Crystal  Space group  Case  Method  Result
orthorhombic CaZrO3  Pnma  interstitial Mg  the study of a defect (r2SCAN, against HSE06's band edges, with one trapped carrier's self-interaction removed)  formation energy of the defect with the Fermi level at mid-gap, under growth conditions that favour it -0.16 eV; interstitial formation energy at mid-gap (elemental reference) -0.43 eV
monoclinic Ti9SnO20  C2/m, No. 12  Cr-on-Ti substitution  the study of a defect (r2SCAN, against HSE06's band edges)  formation energy of the defect with the Fermi level at mid-gap, under growth conditions that favour it 0.00 eV
InAsS3  Cmc21  interstitial Li  the study of a defect (r2SCAN+rVV10, against HSE06's band edges)  formation energy of the defect with the Fermi level at mid-gap, under growth conditions that favour it 0.76 eV; interstitial formation energy at mid-gap (elemental reference) -1.95 eV
rhombohedral CdInPSe  R3m, No. 160  Fe-on-In substitution  the study of a defect (r2SCAN+rVV10, against HSE06's band edges)  formation energy of the defect with the Fermi level at mid-gap, under growth conditions that favour it 1.67 eV
Cd2OSe  I-42d  interstitial Ag  the study of a defect (r2SCAN, against HSE06's band edges)  formation energy of the defect with the Fermi level at mid-gap, under growth conditions that favour it 0.62 eV; interstitial formation energy at mid-gap (elemental reference) 0.62 eV
rhombohedral Lu3AlO6  R-3, No. 148  Na in an interstitial position  the study of a defect (r2SCAN, against HSE06's band edges, with one trapped carrier's self-interaction removed)  formation energy of the defect with the Fermi level at mid-gap, under growth conditions that favour it 1.13 eV; mid-gap formation enthalpy ΔH_f of the Na interstitial (Δμ_Na = 0 relative to the element) 1.07 eV
GaN  -  Au in an interstitial position  the study of a defect (r2SCAN, against HSE06's band edges, with one trapped carrier's self-interaction removed)  formation energy of the defect with the Fermi level at mid-gap, under growth conditions that favour it 7.53 eV; interstitial formation energy at mid-gap (elemental reference) 7.37 eV
Sr2SnO4  Cmce  interstitial Ni  the study of a defect (r2SCAN, against HSE06's band edges)  formation energy of the defect with the Fermi level at mid-gap, under growth conditions that favour it 2.17 eV; interstitial formation energy at mid-gap (elemental reference) 2.17 eV